DFT results

1. initially bare monoclinic HfO2(-111), after adding 10.7 HF per nm², one impact of a neutral 25 eV Ar atom, normal incidence, impact line 1.26 Å from a H atom 0.3 Å below the top and 1.79 Å from a F atom 0.2 Å below the top, slab at 0 K: r2SCAN molecular dynamics (remark: one trajectory, not a mean) greatest depth of the Ar (below the host's highest atom, negative above it) 1.52 Å, closest approach of the projectile to any F atom 1.69 Å, closest approach of the projectile to any H atom 1.56 Å, closest approach of the projectile to any Hf atom 2.27 Å, closest approach of the projectile to any O atom 2.05 Å
2. bare Al(111) slab, one impact of a neutral 25 eV Ar atom, incident perpendicular to a 0 K slab, targeted 0.1 Å from the uppermost Al atom, undeflected path passing 0.10 Å from a top Al atom and 1.54 Å from one 2.5 Å below the top: r2SCAN molecular dynamics (remark: one trajectory, not a mean) greatest depth of the Ar (below the host's highest atom, negative above it) -0.72 Å, closest approach of the projectile to any Al atom 1.51 Å, greatest recoil energy of any of the slab's Al atoms 17.80 eV
3. pristine TiN(100), one impact of a neutral 50 eV Ar atom, impinging along the normal, 0.1 Å off the middle of the widest gap between top atoms, lateral distances 1.40 Å and 1.58 Å to two N atoms at the top, 0 K slab: r2SCAN molecular dynamics (remark: one trajectory, not a mean) greatest depth of the Ar (below the host's highest atom, negative above it) 1.17 Å, closest approach of the projectile to any N atom 1.75 Å, closest approach of the projectile to any Ti atom 1.65 Å, greatest recoil energy of any of the slab's Ti atoms 7.82 eV, greatest recoil energy of any of the slab's N atoms 3.75 eV
4. bare MgO(100), one impact of a neutral 50 eV Ar atom, incident along the normal, aimed at a point 0.1 Å from the middle of the widest gap between the top atoms, on a line that passes 1.40 Å from O at the top and 1.45 Å from Mg at the top, slab at 0 K: RPBE molecular dynamics (remark: not checked against measurements; one trajectory, not a mean) greatest depth of the Ar (below the host's highest atom, negative above it) 1.92 Å, greatest recoil energy of any of the slab's atoms 6.10 eV
5. bare W(110), one impact of a neutral 35 eV Ar atom, incident along the normal, aimed at a point 0.1 Å from the middle of the widest gap between the top atoms, on a line that passes 1.57 Å from W at the top and 1.73 Å from W at the top, slab at 0 K: r2SCAN molecular dynamics (remark: one trajectory, not a mean) greatest depth of the Ar (below the host's highest atom, negative above it) 0.51 Å, closest approach of the projectile to any W atom 1.70 Å, greatest recoil energy of any of the slab's W atoms 6.70 eV
6. β-Si3N4(0001) with 6.0 NH2 and 6.0 NH per nm², after adding 5.3 HCl per nm², one impact of a neutral 25 eV Ar atom, incident along the normal, on a line that passes 1.56 Å from Cl 2.5 Å above the top and 0.60 Å from H 0.7 Å above the top, slab at 0 K: r2SCAN molecular dynamics (remark: one trajectory, not a mean) greatest depth of the Ar (below the host's highest atom, negative above it) 0.56 Å, closest approach of the projectile to any Cl atom 2.00 Å, closest approach of the projectile to any H atom 1.82 Å, closest approach of the projectile to any N atom 2.12 Å, closest approach of the projectile to any Si atom 2.12 Å, greatest recoil energy of any of the slab's Si atoms 1.29 eV
7. bare Ru(0001) slab, one impact of a neutral 35 eV Ar atom, incidence along the surface normal, lateral distance 0.77 Å to an Ru atom at the top and 1.30 Å to an Ru atom 2.0 Å below the top, slab temperature 0 K: r2SCAN molecular dynamics (remark: one trajectory, not a mean) greatest depth of the Ar (below the host's highest atom, negative above it) -0.94 Å, closest approach of the projectile to any Ru atom 1.47 Å, greatest recoil energy of any of the slab's Ru atoms 13.04 eV
8. SiO2 α-quartz (0001) surface with 9.7 geminal SiOH per square nanometre after addition of 2.8 HCl per square nanometre, one impact of a neutral 25 eV Ar atom, incident along the normal, on a line that passes 1.88 Å from Cl 2.1 Å above the top and 0.48 Å from H 0.6 Å above the top, slab at 0 K: r2SCAN molecular dynamics (remark: one trajectory, not a mean) greatest depth of the Ar (below the host's highest atom, negative above it) -0.06 Å, closest approach of the projectile to any Cl atom 2.13 Å, closest approach of the projectile to any H atom 1.82 Å, closest approach of the projectile to any O atom 1.74 Å, closest approach of the projectile to any Si atom 2.88 Å